DFT results

With optB86b-vdW, we obtain for the (110) orthorhombic ordered Sn0.5Si0.25Ge0.25 surface (No. 44) (12.4 Å film, hydrogen-capped) an electron affinity χ of 4.22 eV.
With DFT-LDA, we obtain for a nanosheet of ordered Al0.5In0.25Ga0.25Te0.25Se0.75 (remark: doubtful) an electron affinity χ of 4.15 eV.
Calculations on a sheet of InGaSeTe (R3m) (1 layer) with PBE+D3(BJ) (remark: doubtful) yield an electron affinity χ of 4.42 eV.
Calculations on the (001) scheelite-type CaMoO4 surface (No. 88) (11.6 Å film) with DFT (PBE) yield an electron affinity χ of 4.17 eV.